DFT results

When a neutral indium vacancy in InAuCuBi [#156] (relative to the pure elements, supercell of 36 atoms) is calculated with DFT (r2SCAN), the formation energy E_f is 1.35 eV.